Computed values

Compound	Space group	Functional	Result
monoclinic SrTeSe₂	Pm, #6	r2SCAN+rVV10	shortest Te–Se bond length 2.61 Å; shortest Sr–Se bond length 3.10 Å
C32H40N2O4	P1	r2SCAN+rVV10	shortest H–O bond length 0.97 Å; shortest H–N bond length 1.02 Å; shortest C–H bond length 1.08 Å; shortest C–O bond length 1.23 Å; shortest C–N bond length 1.34 Å; closest C–C contact distance 1.37 Å
monoclinic cadmium indium fluoride (CdIn₂F₈)	C2/m, #12	r2SCAN	shortest In–F bond length 2.03 Å; shortest Cd–F bond length 2.12 Å
cubic Ba₁₂CaAg₆ intermetallic	Im-3, #204	r2SCAN	closest Ag–Ag contact distance 2.83 Å; shortest Ba–Ag bond length 3.34 Å; shortest Ba–Ca bond length 4.39 Å